Ag4SnP10 in #160
functional: DFT (r2SCAN)
mean Ag on-site force constant: 71 N/m
mean Sn on-site force constant: 99 N/m
mean P on-site force constant: 206 N/m

MnGaMoO6 in P42nm
functional: r²SCAN+U
mean Mn on-site force constant: 421 N/m
mean Ga on-site force constant: 249 N/m
mean Mo on-site force constant: 464 N/m
mean O on-site force constant: 238 N/m

W2C in P-31m
functional: DFT (r2SCAN)
mean W on-site force constant: 265 N/m
mean C on-site force constant: 311 N/m

Zr3Cu4Si6 in #139
functional: DFT (r2SCAN)
mean Zr on-site force constant: 185 N/m
mean Cu on-site force constant: 131 N/m
mean Si on-site force constant: 163 N/m

InSiTe3 in #162
functional: r²SCAN+rVV10
mean In on-site force constant: 70 N/m
mean Si on-site force constant: 207 N/m
mean Te on-site force constant: 97 N/m

AgFeO2 in C2/c
functional: r²SCAN+U
mean Ag on-site force constant: 134 N/m
mean Fe on-site force constant: 212 N/m
mean O on-site force constant: 173 N/m

RbH2Cl3 in #15
functional: DFT (r2SCAN)
mean Rb on-site force constant: 21 N/m
mean H on-site force constant: 85 N/m
mean Cl on-site force constant: 94 N/m

G-phase Zr6Ni16Ge7
functional: DFT (r2SCAN)
mean Zr on-site force constant: 153 N/m
mean Ni on-site force constant: 136 N/m
mean Ge on-site force constant: 189 N/m

CuC4N2H4Cl2 in #12
functional: r²SCAN+rVV10
mean Cu on-site force constant: 157 N/m
mean C on-site force constant: 823 N/m
mean N on-site force constant: 657 N/m
mean H on-site force constant: 235 N/m
mean Cl on-site force constant: 65 N/m

K2Sn2O3 in I213
functional: DFT (r2SCAN)
mean K on-site force constant: 39 N/m
mean Sn on-site force constant: 241 N/m
mean O on-site force constant: 140 N/m

BiInS3 in #11
functional: r²SCAN+rVV10
mean Bi on-site force constant: 108 N/m
mean In on-site force constant: 116 N/m
mean S on-site force constant: 95 N/m

Cd2GeSiAs4 in #82
functional: r²SCAN+rVV10
mean Cd on-site force constant: 93 N/m
mean Ge on-site force constant: 182 N/m
mean Si on-site force constant: 203 N/m
mean As on-site force constant: 165 N/m